Task: estimate the GGA-PBEsol result for perovskite-type SrTiO3 ((001) film clamped to the lattice of SrRuO3, space group Cc, pseudocubic axes a ≤ b, single domain at 0 K and fixed strain) (remark: the same calculation in r2SCAN+rVV10 missed its lab check; functionals disagree over twofold along one direction; functionals disagree on how polar it is; the cell is polar, so this may be a frozen ferroelectric's response; its symmetry isn't settled; omits the quantum motion that keeps real SrTiO3 non-polar).
Answer: minimum eigenvalue of the total (electronic + ionic) dielectric tensor 141, intermediate principal static dielectric constant 269 and static dielectric constant κ along the highest-permittivity principal axis 451

Task: estimate the r2SCAN with semicore states result for an O atom (bonded to 3 Ga at 1.86 to 1.91 Å) in amorphous form of Ga2O3 (defect-free quenched configuration #3) (remark: such values missed their lab check; a learned potential made the glass).
Answer: C_Q(¹⁷O) 6.43 MHz

Task: estimate the RPBE result for the hcp Ru(0001) / C49 ZrSi2(001) junction (from bottom to top, interface supercell of 17:4 surface cells, strain no more than 1.9%, close-packed rows 11° off those of the crystal before) (remark: the same calculation in r2SCAN missed its lab check; an idealized interface).
Answer: W_adh, ZrSi2 on Ru 3.01 J m-2

Q: What does ωB97X-D3(BJ) give for gaseous Ir(allyl)2⁻ (singlet, anion of: bis(allyl)iridium)?
A: The net atomic charge of iridium in the Hirshfeld scheme is -0.05 e and the Hirshfeld charge on each allyl ligand is -0.48 e.

Q: What does r2SCAN with HSE06 band edges give for Mo on Be's site in wurtzite BeO (P63mc) (remark: less sure for a partly filled d or f shell; a charge may not be stable; the host's gap may be too narrow)?
A: The transition level ε(1-/2-) measured from the VBM is 8.38 eV and the transition level ε(1-/2-) measured down from the CBM is 1.19 eV.

Q: What does HSE give for H_i near the SiO2/Si0.75Ge0.25(110) interface, Si0.75Ge0.25 strained to Si (distance to interface 2 = 5.2 Å, in a-SiO2, CN(O) = 1 at q = +1, CN(Si) = 1 at q = -1) (remark: one site in one model; its depth differs with its charge; this method missed its lab check)?
A: The disproportionation energy U_eff for 2 D^q → D^(q+1) + D^(q−1), q = 0 is -1.34 eV.

Task: estimate the optB86b-vdW on r2SCAN geometries result for Pt diffusion via vacancies in MoSi2 (I4/mmm, #139) (Mo-site substitutional–vacancy pair, vacancy also on the Mo site) (remark: not checked against measurements; may not be converged with the cell's size).
Answer: E_b(solute–vacancy), with E_b > 0 for attraction 0.28 eV

Q: What does HSE06 on r2SCAN geometries give for an H atom (of a hydroxyl; nearest O at 0.993 and 1.74 Å; its O has Zn at 2.09 Å (which has 4 O), Ga at 2.11 Å (5 O), In at 2.15 Å (5 O)) at interstitial H (charge +1; as a hydroxyl; nearest metals Zn at 2.5 Å, In at 2.6 Å, Zn at 2.6 Å, Ga at 2.7 Å and Zn at 2.9 Å) in low-density a-InGaZnO4 (ρ = 5.53 g/cm³) (remark: such values missed their lab check, which had only other elements; a learned potential made the glass; the structure isn't a minimum in HSE06; includes a lasting rearrangement of the glass)?
A: The nuclear quadrupole coupling constant C_Q of ²H is 0.216 MHz and the EFG asymmetry parameter η is 0.08.